[r2SCAN+rVV10//rev-vdW-DF2] Ir(100) with a 1,5-cyclooctadiene adlayer, 1.19 nm² cell, cod: 1,5-cyclooctadiene (remark: not checked against measurements; lies above a mixture of thinner and denser layers in rev-vdW-DF2): adsorption energy per adsorbate averaged over the adlayer, 2.5 per square nanometre, negative if bound = -2.54 eV